Calculated properties

At the r2SCAN+rVV10 level, Bi8INi8S [P4, No. 75] shows an energy of formation of -0.14 eV per atom. According to r2SCAN meta-GGA, AlC2W [P-6m2, No. 187] has an energy of formation of 0.24 eV per atom.